| Compound | System | Functional | Remark | Surface energy [J/m2] |
|---|---|---|---|---|
| β-InGaO₃ | (001) slab, film thickness 11.8 Å | DFT (PBE) | doubtful: it includes the strain energy of another functional's geometry | 1.26 |